DFT results

HSE06 on r²SCAN+rVV10 geometries predicts that layered hexagonal (held flat) AlN with B on 4.17% of the cation sites (clamped to the wurtzite phase's (0001) plane at +1% biaxial strain, one quasi-random Al46B2N48 cell) (remark: not checked against measurements) has a highest occupied level with respect to that of the wurtzite film, using the anions for alignment of 1.25 eV and an E<sub>CBM</sub> − E<sub>CBM</sub>(wurtzite film), aligned at the anions of 0.51 eV.
HSE06 on r²SCAN+rVV10 geometries gives layered hexagonal phase of Al<sub>0.75</sub>Sc<sub>0.25</sub>N with an yttrium cation fraction of 8.33%, constrained to stay flat (epitaxial constraint: wurtzite-phase (0001), biaxial strain +1%, single quasirandom configuration, Al<sub>32</sub>Sc<sub>12</sub>Y<sub>4</sub>N<sub>48</sub>) (remark: not checked against measurements) a highest occupied level with respect to that of the wurtzite film, using the anions for alignment of 1.24 eV and an E<sub>CBM</sub> − E<sub>CBM</sub>(wurtzite film), aligned at the anions of -0.56 eV.
HSE06 on r²SCAN+rVV10 geometries predicts that layered hexagonal phase of GaN with a gadolinium cation fraction of 16.7%, constrained to stay flat (epitaxial constraint: wurtzite-phase (0001), biaxial strain +3%, single quasirandom configuration, Ga<sub>40</sub>Gd<sub>8</sub>N<sub>48</sub>) (remark: not checked against measurements; 4f levels left out) has a highest occupied level with respect to that of the wurtzite film, using the anions for alignment of 0.43 eV and an E<sub>CBM</sub> − E<sub>CBM</sub>(wurtzite film), aligned at the anions of 0.15 eV.
HSE06 on r²SCAN+rVV10 geometries gives layered hexagonal phase of AlN with a scandium cation fraction of 41.7%, constrained to stay flat (epitaxial constraint: wurtzite-phase (0001), biaxial strain +2%, single quasirandom configuration, Al<sub>28</sub>Sc<sub>20</sub>N<sub>48</sub>) (remark: not checked against measurements) a highest occupied level with respect to that of the wurtzite film, using the anions for alignment of 0.89 eV and an E<sub>CBM</sub> − E<sub>CBM</sub>(wurtzite film), aligned at the anions of -0.43 eV.
HSE06 on r²SCAN+rVV10 geometries gives layered hexagonal phase of Al<sub>0.67</sub>Sc<sub>0.33</sub>N with a boron cation fraction of 16.7%, constrained to stay flat (epitaxial constraint: wurtzite-phase (0001), biaxial strain +3%, single quasirandom configuration, Al<sub>24</sub>Sc<sub>16</sub>B<sub>8</sub>N<sub>48</sub>) (remark: not checked against measurements) a highest occupied level with respect to that of the wurtzite film, using the anions for alignment of 0.50 eV and an E<sub>CBM</sub> − E<sub>CBM</sub>(wurtzite film), aligned at the anions of -0.05 eV.
HSE06 on r²SCAN+rVV10 geometries gives layered hexagonal phase of GaN with an yttrium cation fraction of 8.33%, constrained to stay flat (epitaxial constraint: wurtzite-phase (0001), biaxial strain -3%, single quasirandom configuration, Ga<sub>44</sub>Y<sub>4</sub>N<sub>48</sub>) (remark: not checked against measurements) a highest occupied level with respect to that of the wurtzite film, using the anions for alignment of -0.08 eV and an E<sub>CBM</sub> − E<sub>CBM</sub>(wurtzite film), aligned at the anions of -0.57 eV.
HSE06 on r²SCAN+rVV10 geometries gives layered hexagonal phase of AlN with a lanthanum cation fraction of 8.33%, constrained to stay flat (epitaxial constraint: wurtzite-phase (0001), biaxial strain -3%, single quasirandom configuration, Al<sub>44</sub>La<sub>4</sub>N<sub>48</sub>) (remark: not checked against measurements) a highest occupied level with respect to that of the wurtzite film, using the anions for alignment of 0.40 eV and an E<sub>CBM</sub> − E<sub>CBM</sub>(wurtzite film), aligned at the anions of -0.70 eV.
HSE06 on r²SCAN+rVV10 geometries predicts that AlN, layered hexagonal, buckling suppressed by constraint, cation-site dopants Mg (25%) and Ta (12.5%) (epitaxial constraint: wurtzite-phase (0001), biaxial strain -2%, single quasirandom configuration, Al<sub>30</sub>Mg<sub>12</sub>Ta<sub>6</sub>N<sub>48</sub>) (remark: not checked against measurements) has a highest occupied level with respect to that of the wurtzite film, using the anions for alignment of 0.33 eV and an E<sub>CBM</sub> − E<sub>CBM</sub>(wurtzite film), aligned at the anions of -0.70 eV.
HSE06 on r²SCAN+rVV10 geometries predicts that layered hexagonal phase of GaN with a boron cation fraction of 16.7%, constrained to stay flat (epitaxial constraint: wurtzite-phase (0001), biaxial strain +1%, single quasirandom configuration, Ga<sub>40</sub>B<sub>8</sub>N<sub>48</sub>) (remark: not checked against measurements) has a highest occupied level with respect to that of the wurtzite film, using the anions for alignment of 0.31 eV and an E<sub>CBM</sub> − E<sub>CBM</sub>(wurtzite film), aligned at the anions of -0.30 eV.
HSE06 on r²SCAN+rVV10 geometries gives layered hexagonal phase of AlN with a boron cation fraction of 8.33%, constrained to stay flat (epitaxial constraint: wurtzite-phase (0001), biaxial strain -3%, single quasirandom configuration, Al<sub>44</sub>B<sub>4</sub>N<sub>48</sub>) (remark: not checked against measurements) a highest occupied level with respect to that of the wurtzite film, using the anions for alignment of 0.67 eV and an E<sub>CBM</sub> − E<sub>CBM</sub>(wurtzite film), aligned at the anions of -0.33 eV.
HSE06 on r²SCAN+rVV10 geometries gives layered hexagonal phase of AlN with a scandium cation fraction of 16.7%, constrained to stay flat (epitaxial constraint: wurtzite-phase (0001), biaxial strain +3%, single quasirandom configuration, Al<sub>40</sub>Sc<sub>8</sub>N<sub>48</sub>) (remark: not checked against measurements) a highest occupied level with respect to that of the wurtzite film, using the anions for alignment of 1.02 eV and an E<sub>CBM</sub> − E<sub>CBM</sub>(wurtzite film), aligned at the anions of -0.26 eV.
HSE06 on r²SCAN+rVV10 geometries gives layered hexagonal (held flat) GaN with Y on 16.7% of the cation sites (clamped to the wurtzite phase's (0001) plane at 0% biaxial strain, one quasi-random Ga40Y8N48 cell) (remark: not checked against measurements) a highest occupied level with respect to that of the wurtzite film, using the anions for alignment of 0.39 eV and an E<sub>CBM</sub> − E<sub>CBM</sub>(wurtzite film), aligned at the anions of 0.10 eV.